| compound | case | theory | remark | average cant angle of the tails, measured from the surface normal [deg] |
|---|---|---|---|---|
| (110) face of bare niobium | ordered monolayer of the thiol C6H6S (R-SH → RS* + ½ H2, R = phenyl), surface density 3.72 molecules per nm², 2 in each cell | rev-vdW-DF2 | this kind of calculation missed its lab check; such tilts were far too large; a ring has leant over, and binds through its carbons | 51 |